First-principles data

tetragonal Pd2AuMg (P42/mmc, No. 131) (+0.5% axial strain in the [110] direction) was studied in r2SCAN, where its avg. transverse strain ε_T equals -0.168 %.
Within r2SCAN, BeCdSnPbP4 (I-4) is found to have a formation energy of -0.12 eV/atom.
Al2GaPAs2 (Imm2) was studied in HSE06+D3(BJ), where its theoretical lowest direct band-gap energy E_dir equals 2.433 eV.
Al2Se3S2 (Cm) (on the lattice of Ga2Se3S2) was studied in RS-DDH, where its theoretical electronic band gap equals 2.79 eV.